compound; case; theory; remark; result
CHC(O)O* on Ir(100); -; r2SCAN+rVV10//rev-vdW-DF2; the same calculation in rev-vdW-DF2 missed its lab check; E_f [CH4(g)/H2O(g)/H2(g) reference] 2.37 eV
SiH3SiH2SiH2 adsorbed on Si-terminated NiSi2(111) precovered with 8.7 Cl per nm²; 1.15 nm² cell; RPBE//rev-vdW-DF2; "the same calculation in rev-vdW-DF2 missed its lab check on clean surfaces; the surface itself rearranges; the layer rearranges into a higher form than its reference, and a lower one may exist"; reaction energy of formation from gaseous SiH4 and gaseous H2 2.07 eV
Rh(CH2CHCH2)(CH2CHCH) adsorbed on the mixed aluminum/rhodium-terminated (110) face of RhAl already covered with 3.0 iodine atoms per square nanometer; surface cell area 1.01 nm²; RPBE//rev-vdW-DF2; the same calculation in rev-vdW-DF2 missed its lab check on clean surfaces; "formation energy w.r.t. Rh(s) + CH4(g) + H2(g) 7.60 eV; adsorption energy penalty vs. the clean surface (positive = weaker binding) 0.67 eV"
adsorbed CCHCHCHC on CoAl(110) (mixed Al/Co termination, Al precoverage 13.2 nm⁻²); surface cell area 0.91 nm²; r2SCAN+rVV10//rev-vdW-DF2; "the same calculation in rev-vdW-DF2 missed its lab check on clean surfaces; the slab's lower magnetic state isn't used"; reaction energy of formation from gaseous CH4 and gaseous H2 6.77 eV